Calculations on W4Si3Ge (C2/m) with optB86b-vdW (remark: doubtful: it includes the strain energy of another functional's geometry) yield a heat of formation of 0.12 eV atom⁻¹.